Computed values

HSE06 on r²SCAN geometries gives a Zn atom (neighbours O at 1.90, 1.95 and 2.09 Å; nearest metal Zn at 2.82 Å; 1.38 Å from the defect) at an O vacancy holding one H (charge 0; as H on metal; the missing O was bonded to 1 Ga and 3 Zn; nearest metals Zn at 1.4 Å, Ga at 1.8 Å, Ga at 3.2 Å, Zn at 3.4 Å and Ga at 3.6 Å) in a-InGaZnO (In:Ga:Zn = 1:3:2) (remark: not checked against measurements; a learned potential made the glass; the isotropic part lacks core polarization; this form is never the stable one in HSE06) a ⁶⁷Zn isotropic hyperfine parameter A_iso of 149 MHz, a smallest-magnitude principal value of the ⁶⁷Zn hyperfine tensor of 141 MHz, a principal ⁶⁷Zn hyperfine coupling constant of intermediate magnitude of 143 MHz and a largest-magnitude principal value of the ⁶⁷Zn hyperfine tensor of 163 MHz. HSE06 on r²SCAN geometries predicts that a Zn atom (neighbours O at 1.98, 2.02 and 2.05 Å; H at 1.89 Å; nearest metal Zn at 2.82 Å; 1.89 Å from the defect) at an O vacancy holding two H (charge +1; as two H on metals; the missing O was bonded to 4 Zn; nearest metals Zn at 1.8 Å, Zn at 1.9 Å, Zn at 1.9 Å, Zn at 2.1 Å and Ga at 3.5 Å) in a-InGaZnO (In:Ga:Zn = 5:1:6) (remark: a learned potential made the glass; the structure isn't a minimum in HSE06; the isotropic part lacks core polarization; this form is never the stable one in HSE06) has a ⁶⁷Zn isotropic hyperfine parameter A_iso of -9.8 MHz, a smallest-magnitude principal value of the ⁶⁷Zn hyperfine tensor of -1.7 MHz, a principal ⁶⁷Zn hyperfine coupling constant of intermediate magnitude of -13.0 MHz and a largest-magnitude principal value of the ⁶⁷Zn hyperfine tensor of -14.7 MHz. LAK on r²SCAN geometries gives a Zn atom (neighbours O at 1.93, 1.97, 2.01, 2.18 and 2.37 Å; nearest metal Ga at 2.95 Å; 4.99 Å from the defect) at an O vacancy holding one H (charge 0; as H on metal; the missing O was bonded to 2 Ga and 1 Zn; nearest metals Ga at 1.9 Å, Ga at 2.0 Å, Zn at 2.3 Å, Ga at 3.2 Å and Ga at 3.3 Å) in amorphous Ga-Zn oxide (Ga:Zn = 5:1) (remark: not checked against measurements; a learned potential made the glass; it may ionize in a larger cell; the isotropic part lacks core polarization; this form is never the stable one in HSE06) a ⁶⁷Zn isotropic hyperfine parameter A_iso of 22.8 MHz, a smallest-magnitude principal value of the ⁶⁷Zn hyperfine tensor of 22.1 MHz, a principal ⁶⁷Zn hyperfine coupling constant of intermediate magnitude of 22.2 MHz and a largest-magnitude principal value of the ⁶⁷Zn hyperfine tensor of 24.2 MHz. HSE06 on r²SCAN geometries predicts that a Zn atom (neighbours O at 1.88, 1.90, 2.06 and 2.09 Å; H at 2.04 Å; nearest metal Zn at 2.76 Å; 2.04 Å from the defect) at interstitial H (charge 0; as H on metal; nearest metals Zn at 1.7 Å, Zn at 2.0 Å, In at 2.9 Å, In at 3.0 Å and In at 3.2 Å) in a-InGaZnO (In:Ga:Zn = 3:1:1) (remark: a learned potential made the glass; the structure isn't a minimum in HSE06; the isotropic part lacks core polarization; this form is never the stable one in HSE06) has a ⁶⁷Zn isotropic hyperfine parameter A_iso of -25.2 MHz, a smallest-magnitude principal value of the ⁶⁷Zn hyperfine tensor of -21.7 MHz, a principal ⁶⁷Zn hyperfine coupling constant of intermediate magnitude of -25.0 MHz and a largest-magnitude principal value of the ⁶⁷Zn hyperfine tensor of -29.0 MHz. LAK on r²SCAN geometries predicts that a Zn atom (neighbours O at 1.96, 1.98 and 2.03 Å; nearest metal Ga at 2.77 Å; 1.81 Å from the defect) at an O vacancy (charge +1; the missing O was bonded to 1 Ga and 2 Zn; nearest metals Ga at 1.5 Å, Zn at 1.8 Å, Zn at 2.1 Å, Zn at 3.4 Å and Ga at 3.6 Å) in amorphous InGaZnO4 of low density (5.24 g/cm³) (remark: not checked against measurements; a learned potential made the glass; the isotropic part lacks core polarization; this form is never the stable one in HSE06) has a ⁶⁷Zn isotropic hyperfine parameter A_iso of 322 MHz, a smallest-magnitude principal value of the ⁶⁷Zn hyperfine tensor of 311 MHz, a principal ⁶⁷Zn hyperfine coupling constant of intermediate magnitude of 312 MHz and a largest-magnitude principal value of the ⁶⁷Zn hyperfine tensor of 343 MHz. HSE06 on r²SCAN geometries predicts that a Zn atom (neighbours O at 2.00, 2.02, 2.03, 2.10 and 2.17 Å; H at 1.83 Å; nearest metal Ga at 2.75 Å; 1.83 Å from the defect) at interstitial H (charge 0; as H on metal; nearest metals Zn at 1.8 Å, In at 2.4 Å, Ga at 2.7 Å, In at 3.0 Å and Ga at 3.1 Å) in amorphous In-Ga-Zn oxide (In:Ga:Zn = 10:1:1) (remark: a learned potential made the glass; the isotropic part lacks core polarization; this form is never the stable one in HSE06) has a ⁶⁷Zn isotropic hyperfine parameter A_iso of -23.9 MHz, a smallest-magnitude principal value of the ⁶⁷Zn hyperfine tensor of -10.8 MHz, a principal ⁶⁷Zn hyperfine coupling constant of intermediate magnitude of -28.7 MHz and a largest-magnitude principal value of the ⁶⁷Zn hyperfine tensor of -32.3 MHz. LAK on r²SCAN geometries predicts that a Zn atom (neighbours O at 1.83 and 1.85 Å; nearest metal Ga at 2.61 Å; 2.53 Å from the defect) at an O vacancy holding one H (charge 0; as H on metal; the missing O was bonded to 2 Ga and 1 Zn; nearest metals Ga at 1.8 Å, Zn at 2.0 Å, Ga at 2.4 Å, Zn at 2.5 Å and Zn at 3.1 Å) in a-InGaZnO (In:Ga:Zn = 1:3:6) (remark: not checked against measurements; a learned potential made the glass; it may ionize in a larger cell; the isotropic part lacks core polarization; this form is never the stable one in HSE06) has a ⁶⁷Zn isotropic hyperfine parameter A_iso of 188 MHz, a smallest-magnitude principal value of the ⁶⁷Zn hyperfine tensor of 171 MHz, a principal ⁶⁷Zn hyperfine coupling constant of intermediate magnitude of 185 MHz and a largest-magnitude principal value of the ⁶⁷Zn hyperfine tensor of 209 MHz. HSE06 on r²SCAN geometries gives a Zn atom (neighbours O at 1.95, 1.97, 1.98 and 2.00 Å; nearest metal Zn at 2.72 Å; 4.87 Å from the defect) at an O vacancy holding one H (charge 0; as H on metal; the missing O was bonded to 2 Ga and 2 Zn; nearest metals Ga at 1.8 Å, Ga at 1.8 Å, Zn at 2.3 Å, Zn at 2.3 Å and Zn at 3.5 Å) in non-crystalline Ga-Zn oxide of metal composition Ga:Zn = 1:1 (remark: not checked against measurements; a learned potential made the glass; the isotropic part lacks core polarization; this form is never the stable one in HSE06) a ⁶⁷Zn isotropic hyperfine parameter A_iso of 15.3 MHz, a smallest-magnitude principal value of the ⁶⁷Zn hyperfine tensor of 14.6 MHz, a principal ⁶⁷Zn hyperfine coupling constant of intermediate magnitude of 14.8 MHz and a largest-magnitude principal value of the ⁶⁷Zn hyperfine tensor of 16.4 MHz.